First-principles data

1. Ba2CuAgSb2 (P-3m1, trigonal), 2/2 superlattice: r²SCAN average volume per atom 30.6 Å³/atom
2. AgAuP2O4 (Pm, monoclinic), 2/2 superlattice: r²SCAN+D3(BJ) average volume per atom 14.8 Å³/atom
3. ordered Cs1.5Rb0.5Sn2BiSb (Cm, monoclinic), 1/1 superlattice: PBEsol average volume per atom 40.6 Å³/atom
4. ordered Zn0.5Cd0.5Se0.25Te0.75 (R3m, rhombohedral), 2/2 superlattice: MACE-MPA-0 (machine-learned potential) average volume per atom 31.5 Å³/atom